Calculated properties

Crystal & Symmetry & System & Theory & Remark & Result \\
\hline
Si (silicon) & - & Te$_\text{Si}$, charge +1, 1 unpaired electron, no free-carrier scattering, 1e20 defects/cm³ & PBEsol (partly with r²SCAN force constants) + T-matrix and Boltzmann transport & the same calculation in r2SCAN missed its lab check on dopants that give free carriers; leaves out scattering by the defect's spin or reorientation; from a small supercell, whose images affect the defect strongly; sensitive to a small gap between the defect's levels & reduction of the lattice thermal conductivity at 300 K 59 %; added thermal resistivity at 300 K 11 m K/kW \\
the reaction Mo((CH3)3CN)(N(CH3)2)* → Mo(N(CH3)2)* + (CH3)3CN* on Mo/N-terminated β-Mo2N(001) & - & - & harmonic transition-state theory on rev-vdW-DF2 & this method missed its lab check on barriers; a much lower path may exist; an earlier saddle may be higher & log10 of the backward rate constant in s⁻¹ (300 °C, per site at unit coverages) 7.4 \\
ReCoB & Pnma, No. 62 & r2SCAN structure, axes b < a < c & DFT-PBEsol & - & ballistic conductance per area (across the (001) plane) 0.495 ×10¹⁵ S/m²; ballistic conductance per area (across the (100) plane) 0.409 ×10¹⁵ S/m²; ballistic conductance per area (across the (010) plane) 0.766 ×10¹⁵ S/m²; ballistic conductance per area (across the (110) plane) 0.695 ×10¹⁵ S/m²; ballistic conductance per area (across the (101) plane) 0.448 ×10¹⁵ S/m²; ballistic conductance per area (across the (011) plane) 0.714 ×10¹⁵ S/m² \\
O-enriched TiN(001)/monoclinic HfO$_2$(010)/TiN(001) heterostructure (O excess of 3.7 nm⁻²) & - & model's 2 Hf atoms bonded to eight O in the monoclinic HfO2(010) in a stack & PBEsol on r²SCAN geometries & atoms' shifts narrowly missed their lab check; one small model of the interface; the shift's zero is unsure by a few tenths of an eV; the frozen core made Hf's shifts 21% too large in test molecules & mean initial-state Hf 4f binding-energy shift (relative to the mean line 3 to 5.5 Å from the metal in the monoclinic HfO2(010)) 0.43 eV; lowest initial-state Hf 4f binding-energy shift (relative to the mean line 3 to 5.5 Å from the metal in the monoclinic HfO2(010)) 0.43 eV; highest initial-state Hf 4f binding-energy shift (relative to the mean line 3 to 5.5 Å from the metal in the monoclinic HfO2(010)) 0.43 eV \\